Q: What does rigid-ion Morse (force field) give for CaZn7O8 [P3m1] (+1.5% biaxial strain in the (10-10) plane)?
A: The energy relative to the unstrained cell is 2.015 meV/atom and the mean in-plane stress, positive in tension is 1.765 GPa.